At the r2SCAN+rVV10//rev-vdW-DF2 level, HCl(ads) → Cl(ads) + H(ads) on Mo(110) with 5.3 Cl atoms per nm² preadsorbed (supercell area of 1.12 nm²) (remark: the same calculation in rev-vdW-DF2 missed its lab check on clean surfaces' barriers; the layer rearranges into a higher form than its reference, and a lower one may exist; the saddle is mainly another motion than the bond's breaking) shows a reverse reaction barrier with respect to separately adsorbed products of 2.24 eV. At the rev-vdW-DF2 level, the reaction H2O* + O* → 2 OH* on Ru(0001) precovered with 11.8 O per nm² (supercell area of 1.02 nm²) (remark: this method missed its lab check on clean surfaces' barriers) shows a reverse reaction barrier with respect to separately adsorbed products of 0.47 eV and a change in transition-state energy from the clean surface, with both energies relative to the gas of 1.23 eV. According to r2SCAN+rVV10//rev-vdW-DF2, the reaction Ni(Cp)* → Ni* + (Cp)* on Al/Ni-terminated NiAl(110) precovered with 12.8 Al per nm² (supercell area of 0.94 nm²) (remark: the same calculation in rev-vdW-DF2 missed its lab check on clean surfaces' barriers; the surface itself rearranges; the barrier may be too high, as the path starts above the reactants' lowest state; the saddle is mainly another motion than the bond's breaking) has a reverse reaction barrier with respect to separately adsorbed products of 1.28 eV. At the rev-vdW-DF2 level, the dissociation of adsorbed BH into adsorbed B and H on Rh(111) with 13.9 preadsorbed F atoms per nm² (supercell area of 1.01 nm²) (remark: this method missed its lab check on clean surfaces' barriers; an adsorbed atom has sunk below the surface; only an estimate, as no saddle converged) shows a reverse reaction barrier with respect to separately adsorbed products of 0.52 eV. At the RPBE//rev-vdW-DF2 level, the reaction HF* → F* + H* on Ir(111) precovered with 7.8 F per nm² (1.03 nm² cell) (remark: only an estimate, as no saddle converged; a reactant or product has no intact minimum) shows a reverse reaction barrier with respect to separately adsorbed products of 0.58 eV, an ETS relative to the gas-phase reactant of 0.98 eV and a change in transition-state energy from the clean surface, with both energies relative to the gas of 0.25 eV. At the r2SCAN+rVV10//rev-vdW-DF2 level, the reaction Ti(cyclo[CCHCHCHCH])* → Ti* + cyclo[CCHCHCHCH]* on Si-terminated C54-TiSi2(111) precovered with 2.2 Ti(Cp) per nm² (supercell area of 1.82 nm²) (remark: the same calculation in rev-vdW-DF2 missed its lab check on clean surfaces' barriers; the program warned about an electronic state; only an estimate, as no saddle converged) shows a reverse reaction barrier with respect to separately adsorbed products of 0.27 eV. According to rev-vdW-DF2, the reaction SiCl* → Cl* + Si* on Si-terminated tetragonal MoSi2(112) precovered with 4.8 Si per nm² (supercell area of 1.24 nm²) (remark: this method missed its lab check on clean surfaces' barriers; an adsorbed state may be short-lived; the barrier may be far too high, as the path may not begin at the reactant's lowest pose; the surface itself rearranges; a lower path, on which other bonds change too, may exist) has a reverse reaction barrier with respect to separately adsorbed products of 1.13 eV. At the optB88-vdW//rev-vdW-DF2 level, the reaction Al(CH3)3* → Al(CH3)2* + CH3* on Al-terminated θ-CuAl2(001) precovered with 15.7 Al per nm² (supercell area of 1.46 nm²) (remark: the same calculation in rev-vdW-DF2 missed its lab check on clean surfaces' barriers; the surface itself rearranges) shows a reverse reaction barrier with respect to separately adsorbed products of 0.38 eV, an ETS relative to the gas-phase reactant of -0.91 eV and a change in transition-state energy from the clean surface, with both energies relative to the gas of -0.11 eV.